Calculated properties

Within HSE06+D3, CO₂ (carbon dioxide) (#136) (relaxed from P41212) is found to have an E − E(P42/mnm) of -0.18 meV per atom.
CSe₂ (carbon diselenide) (#60) was studied in rVV10, where its E − E(P42/mnm) equals -13.48 meV per atom.